DFT results

monoclinic silicon(IV) oxide in C2/m; r2SCAN; electron density of states mass: 0.64 m_e; effective density of conduction states at 300 K: 1.3e+19 per cm³; distance to the next conduction band: 1.48 eV; hole mass: 11 m_e; hole density of states mass: 11 m_e; effective density of valence states at 300 K: 9.4e+20 per cm³
tetragonal NbMnBa₂O₆ in I4/mmm; r2SCAN+U; electron mass (in the ab plane): 0.35 m_e
C12H8CuN4O2 in P21; HSE06; sizes of the largest moments within atomic spheres (Cu): 0.71 μB
tetragonal Fe₄GdSrC₄ in P4/mmm; r2SCAN; formation energy: 0.00 eV/atom
Ca3Mg2Ni2As4 in P-3m1; r2SCAN; magnetisation: 0.035 T; spin polarisation at Fermi level: -60 %
cubic EuKFr₂Br₆ in Fm3̄m; r2SCAN+rVV10; effective density of valence states at 300 K: 1.1e+20 per cm³; distance to the next valence band of its spin: 0.00 eV; distance to the valence top of the other spin: 0.11 eV
orthorhombic FeLiN in Pnma; r2SCAN+SOC; magnetic anisotropy constant: 0.53 MJ/m³; magnetic anisotropy energy: 0.11 meV per magnetic atom
orthorhombic Zn₉Cu₂La₃ in Immm; r2SCAN; permittivity at 633 nm (ε1): -8.9; permittivity at 633 nm (ε2): 20
rhombohedral LaLi₃Se₃ in R3̄; r2SCAN; energy above hull: 26 meV/atom; cohesive energy: 4.05 eV/atom; density: 3.90 g/cm³
SrLaMnFeO6 in Cm; r2SCAN+U; field gradient Vzz (Fe): 0.39 ×10²¹ V/m²; field gradient's asymmetry (Fe): 0.38
rhombohedral Al₂Ga₂Ca₂Ba in R3̄m; r2SCAN; wavelength (dip in reflectance): 410 nm; reflectance (dip in reflectance): 50 %
Y2ZnIn2 in Amm2; r2SCAN; mean Bader basin volume (Y): 18.1 Å³; mean Bader basin volume (Zn): 22.4 Å³; mean Bader basin volume (In): 30.9 Å³
YSc2MgCu4 in R-3m; r2SCAN (remark: metallic, and in good metals electrons carry most of the heat); bulk over shear modulus: 2.19; longitudinal sound speed: 4.81 km/s; transverse sound speed: 2.56 km/s; mean sound speed: 2.86 km/s; Debye temperature: 328 K; minimum lattice thermal conductivity: 0.82 W/(m K)
tetragonal PaCs₂I₂Cl₄ in I4/mmm; r2SCAN+rVV10; quadrupole coupling size (I): 124 MHz; highest NQR line (I): 37.3 MHz; field gradient Vzz (Cl): 0.82 ×10²¹ V/m²; field gradient's asymmetry (Cl): 0.05; quadrupole coupling size (Cl): 1.61 MHz; highest NQR line (Cl): 0.806 MHz
tetragonal PdCoSr₂N in P4/mmm; r2SCAN; interband ε2 (3 eV): 10; interband ε2 (5 eV): 3.0
tetragonal Ga₃Pt₁₂Ti in P4/mmm; r2SCAN; mean Bader basin volume (Ti): 8.6 Å³; mean Bader basin volume (Pt): 16.6 Å³; mean Bader basin volume (Ga): 10.4 Å³
tetragonal Sn₄Ir₃RhCa₂ in P4̄m2; r2SCAN (remark: metallic, and in good metals electrons carry most of the heat); bulk over shear modulus: 4.60; longitudinal sound speed: 3.98 km/s; transverse sound speed: 1.64 km/s; mean sound speed: 1.85 km/s; Debye temperature: 198 K; minimum lattice thermal conductivity: 0.52 W/(m K)
AuAsTe2 in P2; r2SCAN+rVV10; mean Bader charge (Au): -0.20 e; mean Bader charge (As): 0.19 e; mean Bader charge (Te): 0.01 e
tetragonal In₆Ba in P4/nbm; r2SCAN; mean Bader charge (Ba): 1.21 e; mean Bader charge (In): -0.20 e
orthorhombic Zn₅Cu₂Y in Immm; r2SCAN; electrons per atom (filled shells, Y 4d): 2.6; band centre from the Fermi level (filled shells, Y 4d): -2.06 eV; electrons per atom (filled shells, Cu 3d): 9.8; band centre from the Fermi level (filled shells, Cu 3d): -3.39 eV; electrons per atom (filled shells, Zn 3d): 10; band centre from the Fermi level (filled shells, Zn 3d): -7.46 eV
cubic Ga₁₂FeHo₄ in Im3̄m; r2SCAN; site moments without 4f moments (Fe): 2.32 μB
monoclinic FeMnSc₂Si₂C in Cm; r2SCAN; elastic constant (C11): 219 GPa; elastic constant (C12): 83.8 GPa; elastic constant (C13): 48.3 GPa; elastic constant (C22): 203 GPa; elastic constant (C23): 109 GPa; elastic constant (C33): 218 GPa
Cs2YScSe4 in P-3m1; r2SCAN+rVV10; mean Bader charge (Cs): 0.76 e; mean Bader charge (Y): 1.96 e; mean Bader charge (Sc): 1.84 e; mean Bader charge (Se): -1.33 e
monoclinic cobalt tetrachloroaluminate in C2/c; r2SCAN+U+rVV10 shifted to the HSE06 gap; refractive index at long wavelengths: 1.71; electronic permittivity: 2.92; refractive index at 589 nm: 1.73; birefringence at long wavelengths: 0.028; birefringence at 589 nm: 0.031; Abbe number: 44
hexagonal SnPtSc in P6̄2c; r2SCAN; mean interband ε2 from 800 to 2500 nm: 21
ScHfIr2 in I4/mmm; r2SCAN; nearest neighbours (Hf–Ir): 2.81 Å; nearest neighbours (Sc–Ir): 2.81 Å
C2H2AgN7O4 in P212121; r2SCAN+rVV10; electrons per atom (filled shells, N 2p): 2.5; band centre from the valence band top (filled shells, N 2p): -5.57 eV; electrons per atom (filled shells, H 1s): 0.6; band centre from the valence band top (filled shells, H 1s): -7.18 eV
monoclinic AgRuLa₂ in P2/m; r2SCAN; colour CIELAB (L*): 80; colour CIELAB (a*): 1; colour CIELAB (b*): 3; colour CIELAB (C*): 3
monoclinic MoCs₂O₂S₂ in C2/c; r2SCAN+rVV10; field gradient Vzz (S): 3.25 ×10²¹ V/m²; field gradient's asymmetry (S): 0.81; quadrupole coupling size (S): 5.45 MHz; highest NQR line (S): 3.01 MHz
orthorhombic Pt₆Fe₅Ge in Immm; r2SCAN; states at Fermi level with spin-orbit coupling: 0.55 per eV per atom
hexagonal Al₃RhCa₂ in P6₃/mmc; r2SCAN (remark: metallic, and in good metals electrons carry most of the heat); bulk over shear modulus: 1.48; longitudinal sound speed: 6.27 km/s; transverse sound speed: 3.74 km/s; mean sound speed: 4.14 km/s; Debye temperature: 457 K; minimum lattice thermal conductivity: 1.1 W/(m K)
CoFeP2O7 in P1; r2SCAN+U; electrons per atom (filled shells, O 2p): 4.9; band centre from the valence band top (filled shells, O 2p): -4.59 eV